CCSD(T)//ωB97X-D3(BJ) run on gas-phase ion-pair formation e⁻ + Sc(NHMe)3 → Sc(NHMe)2⁺ + NHMe⁻ + e⁻ (remark: not checked against measurements) finished: minimum energy thermochemically required for the reaction at 0 K = 9.25 eV
LAK on r2SCAN geometries run on amorphous InGaZnO4, O atom (bonded to 1 In, 2 Ga and 1 Zn; to 1 In, 2 Ga and 2 Zn without the defect; 3.96 Å from the defect) at an O vacancy with one H 2.3 Å away (charge -1; as H on metal; the missing O was bonded to 3 In and 1 Ga; the metals nearest to the vacant site are In at 1.9 Å, In at 1.9 Å, Ga at 2.1 Å, In at 2.6 Å and Ga at 3.6 Å) (remark: such values missed their lab check; a learned potential made the glass; it may ionize in a larger cell; metals trap two of the electrons, and in HSE06 such forms are almost never as stable as charge +1) finished: ¹⁷O quadrupole coupling C_Q (eQV_zz/h) = 2.25 MHz
ωB97X-D3(BJ) run on transition state for the gas-phase ligand-exchange reaction MoOCl4 + In(CH3)3 → MoO(CH3)Cl3 + In(CH3)2Cl, on the singlet potential energy surface finished: magnitude of the imaginary wavenumber = 77 cm-1, Hirshfeld charge of the first reactant fragment = 0.12 e
HSE06 ΔSCF on r2SCAN+rVV10 geometries run on anatase TiO2(001) hydroxylated to 4.7 terminal OH groups/nm², Al atom (bonded to 3 C, and to O of the surface) of intact adsorbed AlMe3, adsorbate coverage of 0.78 per nm² (remark: its lab check passed, but had no case like this; the real surface's full reconstruction is left out; its calibration, in a metal, may not carry over; at best metastable, as a reacted form is lower) finished: BE(Al 2p3/2) relative to E_vac of the surface prior to adsorption (single-line experimental calibration) = 77.32 eV
PBEsol on r2SCAN geometries run on TaN in P-62m, vacancy-mediated migration of Au, substitutional on the Ta site, paired with V_Ta (remark: not checked against measurements; may not be converged with the cell's size) finished: solute–vacancy binding enthalpy at 0 K (positive when the pair is bound) = 0.37 eV
HSE run on beta-Si3N4 in P6_3/m, nearest-neighbor B_Si–Mg_Si pair, charge 0, spin 1/2, about C1 symmetry, nucleus: N with 2 Si at 1.63 to 1.66 Å and 1 Mg at 1.95 Å, 2.63 Å from the atom with the most spin finished: smallest-magnitude principal value of the ¹⁴N hyperfine tensor = 2.20 MHz, principal component of A(¹⁴N) with the second-largest magnitude = 2.37 MHz, ¹⁴N hyperfine A-tensor eigenvalue with the largest absolute value = 9.70 MHz, core spin-polarisation contribution to the ¹⁴N Fermi contact term = -2.22 MHz
PBEsol ΔSCF on r2SCAN+rVV10 geometries run on hydroxylated monoclinic (-111) HfO2 with surface densities of 2.3 × 10¹⁴ cm⁻² terminal OH, 2.3 × 10¹⁴ cm⁻² bridging OH and 2.3 × 10¹⁴ cm⁻² H2O, surface O atom (bonded to H and 2 Hf, and to Ti of the adsorbate; 1.0 Å below the adsorbate-free surface's top heavy atom) beside the adsorbed product of the step O-H* + Ti(OiPr)4 → O-Ti(OiPr)3* + iPrOH, adsorbate coverage of 0.76 per nm² (remark: its lab check passed, but had no case like this; the product may have lower forms) finished: BE(O 1s) relative to E_vac of the surface prior to adsorption (single-line experimental calibration) = 536.58 eV, O 1s core-level shift with respect to the substrate line = 1.69 eV
HSE06 on r2SCAN geometries run on amorphous In-Ga-O with In:Ga = 1:5, O atom (bonded to 1 In and 2 Ga; 2.63 Å from the defect) at interstitial H (charge -1; as H on metal; nearest metals Ga at 1.6 Å, In at 2.3 Å, Ga at 3.0 Å, In at 3.1 Å and Ga at 3.2 Å) (remark: such values missed their lab check; a learned potential made the glass; usually not the lowest form at this charge) finished: ¹⁷O quadrupole coupling C_Q (eQV_zz/h) = 4.55 MHz